DFT results

PBEsol ΔSCF on r²SCAN geometries run on wurtzite beryllium monoxide (P6₃mc, No. 186), fluorine–fluorine complex (F_O–F_O), charge 0, atom: Be with 1 F at 1.53 Å, 2 O at 1.63 to 1.68 Å and 1 Be at 2.16 Å, 1.4 Å from the defect (remark: such values missed their lab check, which had only other elements) finished: Be 1s core-level shift relative to the perfect crystal = -0.78 eV
r²SCAN ΔSCF run on 4H-SiC (P63mc), As on Si's site next to Be on Si's site, 4H polytype, charge -1, on the Si site with 4 C at 1.89 to 1.90 Å, atom: Be with 4 C at 1.88 to 1.91 Å, part of the defect (remark: such values missed their lab check, which had only other elements) finished: Be 1s BE shift referenced to the beryllium-on-silicon defect with charge -2 = 0.41 eV
r²SCAN ΔSCF run on cubic diamond (carbon), beryllium–aluminum complex (Be_C–Al_C), charge -1, atom: Be with 6 C at 1.62 to 1.93 Å and 1 Al at 1.96 Å, part of the defect (remark: such values missed their lab check, which had only other elements; one k-point can split like atoms by about 0.3 eV) finished: Be 1s BE shift referenced to the beryllium-on-carbon defect with charge -2 = 5.55 eV
r²SCAN ΔSCF run on GaAs (gallium monoarsenide), vacancy–beryllium complex (Vac_As–Be_Ga), charge 0, atom: Be with 3 As at 2.21 Å, part of the defect (remark: such values missed their lab check, which had only other elements; one k-point can split like atoms by about 0.3 eV) finished: Be 1s BE shift referenced to the beryllium-on-gallium defect with charge -1 = 0.73 eV
HSE06 ΔSCF on r²SCAN geometries run on CuAu-type In₀.₅Ga₀.₅As, sulfur–beryllium complex (S_As–Be_Ga), In and Ga in alternate (001) planes (the real alloy is mostly random), charge 0, atom: Be with 1 S at 2.31 Å and 3 As at 2.31 to 2.32 Å, part of the defect (remark: such values missed their lab check, which had only other elements; one k-point can split like atoms by about 0.3 eV) finished: Be 1s BE shift referenced to the beryllium-on-gallium defect with charge -1 = 0.79 eV